DFT results

At the B3LYP-D4/C-PCM level, the first transition state in the aqueous cleavage of the Si-Si bond of Si(OH)3-SiH3 (a cluster model of silicon) by HF2⁻ (3 further explicit waters, etchant at 1 mol/L, associative path; at this point: Si-F forms) shows a r(Si–Si_leaving) of 2.334 Å, an imaginary frequency magnitude of 107 cm^-1, an incipient Si–F bond length of 2.298 Å and an attack angle relative to the bond to the leaving group of 76 degrees.